- c-silicon, Br in an interstitial position (Br_{i}), in the energetically most favorable arrangement on its migration route: HSE06 (remark: a rival form or path lies close; the same calculation in r2SCAN missed its lab check) lowest diagonal component of the elastic dipole tensor in its principal axes, for charge state +1 and a Fermi level at the valence band edge (positive if it swells the crystal) 5.5 eV, second-largest principal value of the elastic dipole tensor P_ij at q = +1 with the Fermi level at the valence band edge (positive sign for expansion) 7.7 eV, highest elastic dipole principal value for the defect with charge +1, Fermi level at the top of the valence band (expansion positive) 30.3 eV
- monoclinic hafnium oxide in P21/c, complex formed by H in an interstitial position and H in an interstitial position (H_{i}–H_{i}), most favourable atomic arrangement for each defect charge: HSE06 (remark: not checked against measurements) lowest principal elastic dipole moment at charge 0 (positive sign: defect expands the lattice) 3.3 eV, median of the three elastic dipole tensor eigenvalues for the defect with charge 0 (positive when the crystal tends to expand) 3.7 eV, largest principal value of the elastic dipole tensor in charge state 0 (positive for lattice expansion) 7.4 eV